DFT results

the reaction TiCpNCl2* → TiCpNCl* + Cl* on N/Ti-terminated TiN(100)
functional: optB88-vdW//rev-vdW-DF2
remark: this method puts whole depositions too far uphill
reaction energy (each species adsorbed separately): -0.27 eV

OH-terminated amorphous SiO₂ (4.1 OH nm⁻²), reaction [CH2O3S]H* + RuO4 → [CH2O3S]ORuO2(OH)* at a full inhibitor layer of methanesulfonic acid (bound by MeSO3H + OH* → CH3SO3* + H2O; 3.4 per nm²), 1.45 nm² cell
functional: r2SCAN+rVV10
remark: not checked against measurements; one patch of a glass that a learned potential made; the slab has a lower form
reaction energy (from the separated reactants to the adsorbed products): -1.20 eV

scission of surface-bound Al(CH₃)₂Cl₂ into surface-bound Al(CH₃)Cl₂ and CH₃ on the Al/Co termination of CoAl(110)
functional: r2SCAN+rVV10//rev-vdW-DF2
remark: this method puts whole depositions too far uphill; a bond is so stretched that an adsorbate may be little more than its pieces; a pose with a barely broken bond is lower; the slab's lower magnetic state isn't used
reaction energy (each species adsorbed separately): -0.02 eV

surface reaction HCOO_ads → CO₂_ads + H_ads on single-crystal Ru(101̄5)
functional: RPBE//rev-vdW-DF2
remark: not checked against measurements
reaction energy (each species adsorbed separately): 0.50 eV